First-principles data

| formula | symmetry | case | theory | lowest optical phonon at the zone centre (negative if imaginary) [cm⁻¹] |
|---|---|---|---|---|
| trigonal Ga6P5As | P3m1, No. 156 | - | PBEsol | 44.81 |
| trigonal ordered Sn0.5Si1.5GeC | P3m1, No. 156 | - | PET-OMAD-S (machine-learned potential) | 64.56 |
| O3-type NaRuO2 | - | -1.5% axial strain in the [0001] direction | PET-OMat-S+D3(BJ) (machine-learned potential) | 186.4 |
| rhombohedral TiIrO3 | R3c, No. 161 | - | SevenNet-l3i5 (machine-learned potential) | 54.91 |